DFT results

SnPt2S3Se3 (P3m1), -1.6% biaxial strain in the (0001) plane by r2SCAN+D3(BJ) => m_e* 0.50 m0
Hg2MgTe6Zn3 (C2, monoclinic) by r2SCAN => m_e* 0.09 m0
Br4CrLi2 (C2/m, monoclinic) by HSE06 => m_e* 1.70 m0
ClCs6FH4 (C2/m, monoclinic) by HSE06 => m_e* 0.54 m0